Calculated properties

compound & space group & method & ΔH$_{f}$ [eV per atom] \\
\hline
Rb2KUS4 & P2/m & r2SCAN+rVV10 & -1.6 \\
Sr3YbMn2O8 & Amm2 & r2SCAN+U & -2.8 \\
Na$_{2}$FeGeCl$_{6}$ & P1, triclinic & r2SCAN+U & -1.4 \\
Ti$_{4}$Co$_{3}$Zn & Pmmm, orthorhombic & DFT (r2SCAN) & -0.3 \\
silver niobate & R$\bar{3}$, rhombohedral & DFT (r2SCAN) & -2.1 \\
C9H20LiN3O2S & P-1 & r2SCAN+rVV10 & -0.2 \\
BaMgGa$_{3}$ & I$\bar{4}$m2, tetragonal & DFT (r2SCAN) & -0.5 \\
ordered Ba$_{1.5}$Sr$_{1.5}$Pd$_{2}$ & Amm2, orthorhombic & DFT (r2SCAN) & -0.5 \\
Y$_{4}$N$_{2}$S$_{3}$ & Pnnm, orthorhombic & DFT (r2SCAN) & -2.2 \\
Ba$_{2}$Ca$_{2}$Bi$_{2}$Se & I4/mmm, tetragonal & r2SCAN+rVV10 & -1.5 \\
ordered Zr$_{0.5}$Ti$_{0.5}$Rh & Cmcm, orthorhombic & DFT (r2SCAN) & -0.9 \\
Ca2LaPd & Pnma & DFT (r2SCAN) & -0.4 \\
Ni$_{3}$FeSn$_{2}$(PO$_{4}$)$_{6}$ & R3, rhombohedral & r2SCAN+U & -2.0 \\
Mg$_{2}$In & Pnma, orthorhombic & DFT (r2SCAN) & -0.1 \\
TlWSbO6 & Ima2 & DFT (r2SCAN) & -1.8 \\
TaCo$_{2}$Ru & P4/mmm, tetragonal & DFT (r2SCAN) & -0.2 \\
Y8Ge3CTe4 & R-3m & r2SCAN+rVV10 & -1.3 \\
Ac$_{3}$CuAl$_{2}$O$_{9}$ & P$\bar{3}$m1, trigonal & DFT (r2SCAN) & -3.1 \\
Ca5AuGa2 & I4/mcm & DFT (r2SCAN) & -0.5 \\
K2TlRhCl8 & P2/m & r2SCAN+rVV10 & -1.3 \\
Sc$_{3}$CNS & P$\bar{3}$m1, trigonal & DFT (r2SCAN) & -1.6 \\
LaMg$_{14}$Al & Amm2, orthorhombic & DFT (r2SCAN) & 0.0 \\
Ca$_{2}$RhGa$_{2}$ & C2/m, monoclinic & DFT (r2SCAN) & -0.6 \\
TaGeAs & P4/nmm, tetragonal & DFT (r2SCAN) & -0.4 \\